PBEsol on HSE06 geometries run on GaN, osmium on the gallium site (Os_{Ga}), charge +3, spin 1, about C3v symmetry, nucleus: Os with 4 N at 1.86 to 1.88 Å, part of the defect and with the most spin (remark: transition-metal guests' couplings missed their lab check; the orbital term is left out, and may be large; the isotropic part lacks core polarization) finished: ¹⁸⁹Os anisotropic hyperfine parameter b (A∥ = a + 2b) = 5.13 MHz